## triclinic intermetallic Mn8FeCoGa2 [No. 2]
r2SCAN meta-GGA results
DOS within ~0.4 eV of EF: 1.148 states/eV per atom
electron spin polarization in an energy window around EF: 10.00 %
maximum local spin moment: 2.790 Bohr magnetons

## tetragonal intermetallic W2Al [No. 139]
LAK results
remark: doubtful: the average over energy may be far from the value at the Fermi level itself, and can even change the other way
DOS within ~0.4 eV of EF: 0.584 states/eV per atom

## orthorhombic intermetallic Y2Sc [No. 63]
HSE06 hybrid DFT results
DOS within ~0.4 eV of EF: 1.442 states/eV per atom

## hexagonal InNi3
DFT (PBEsol) results
DOS within ~0.4 eV of EF: 1.171 states/eV per atom
electron spin polarization in an energy window around EF: -19.50 %
maximum local spin moment: 0.180 Bohr magnetons